Computed values

TaAu₅ (space group P6̄2m, #189), (101̄0) face, 17.1 Å film / r2SCAN meta-GGA / work function 5.2 eV
Ti₃Rh₂Pd (space group P4/mmm, #123), (110) face, 4.1 Å film / r²SCAN+SOC / work function 4.1 eV
Hf2CuIn (space group I4/mmm), (100) surface, 11.0 Å film / HSE06 hybrid DFT / work function 4.0 eV
Cu₃Sn (space group I4/mmm, #139), (100) face, 7.7 Å film / r²SCAN+SOC / work function 4.5 eV
NbWMo₂C₂ (space group P2₁, #4), (001) face, 18.2 Å film / DFT (PBEsol) / work function 4.0 eV
Ti2In2N (space group R-3m), (10-11) surface, 5.4 Å film / HSE06 hybrid DFT / work function 3.5 eV
Rh₃Pt₇ (space group C2/m, #12), (100) face, 20.6 Å film / r²SCAN+SOC / work function 4.9 eV
RuO₂ (space group C2/m, #12), (110) face, 9.0 Å film / vdW-DF-C09 / work function 4.5 eV; vs observed: RuO2 (P42/mnm): work function 4.9 eV
ScIBr (space group P2₁/m, #11), freestanding sheet, 1 layer / HSE06+D3(BJ) / work function 3.2 eV
Ag₈Sn₃ (space group C2/m, #12), (100) face, 13.6 Å film / DFT-LDA / work function 4.6 eV
V₉W (space group P2₁/m, #11), (010) face, 8.4 Å film / DFT (PBEsol) / work function 4.9 eV
Zr₃RhN (space group Cmcm, #63), (110) face, 6.2 Å film / HSE06 hybrid DFT / work function 3.0 eV
HfNbMn2 (space group P4/mmm), (110) surface, 6.5 Å film / DFT-LDA / work function 4.6 eV
Po (space group Pm-3m), (311) surface, 6.0 Å film / optPBE-vdW / work function 4.7 eV
Ca3RhGa3Ge2 (space group P-62m), (10-10) surface, 5.9 Å film / r2SCAN meta-GGA / work function 3.4 eV
IrCo (space group I4₁/amd, #141), (001) face, 9.3 Å film / HSE06 hybrid DFT (remark: doubtful) / work function 5.0 eV